Formula; Space group; Theory; Remark; Highest-frequency Γ mode without LO–TO splitting [cm-1]
Zr2InAl; No. 139; PBEsol; without LO-TO splitting; 260
HfMoSi4; No. 123; PET-MAD-S 1.6 (machine-learned potential); without LO-TO splitting; 392
InGaSSe2; No. 160; vdW-DF2; without LO-TO splitting; 346
BaSr2RhO5; No. 71; SevenNet-0 (machine-learned potential); without LO-TO splitting; 507
Rh3Ni; No. 47; r2SCAN; without LO-TO splitting; 244
MgCoAs; No. 62; PBEsol; without LO-TO splitting; 298
Mg2LaZn4; No. 139; SevenNet-l3i5 (machine-learned potential); without LO-TO splitting; 324
In5P4Sb; No. 8; PBEsol; without LO-TO splitting; 325
La2FeCoCGe2; Cm; PET-OMat-S (machine-learned potential); without LO-TO splitting; 838
MgYSn2; I4/mmm; PBEsol; without LO-TO splitting; 231
Pd2Au2Ag3; No. 12; PBEsol; without LO-TO splitting; 180
Co5Pt4; No. 139; MACE-MPA-0 (machine-learned potential); without LO-TO splitting; 226
Pt7Ag2; P-31m; PET-MAD-S 1.6 (machine-learned potential); without LO-TO splitting; 184
GaBiO4; Cmmm; MACE-MPA-0 (machine-learned potential); without LO-TO splitting; 601
Nb5Mo4Ru; No. 123; PBEsol; without LO-TO splitting; 259
Co3PdNi2; No. 156; PBEsol; without LO-TO splitting; 304
NaAg2TlSe2; No. 164; SevenNet-0 (machine-learned potential); without LO-TO splitting; 156
TiFe3Al2; P4/mmm; PBEsol; without LO-TO splitting; 360
Hf4ZrRh; P4/mmm; PBEsol; without LO-TO splitting; 164
CaNbO4; P-1; PBEsol; without LO-TO splitting; 953
Sc3MoN4; No. 13; PBEsol; without LO-TO splitting; 636
Ag2SnTe3; No. 43; PBEsol; without LO-TO splitting; 188
YNi2In; No. 194; PBEsol; without LO-TO splitting; 210
CoAg3Cu2; No. 156; PBEsol; without LO-TO splitting; 252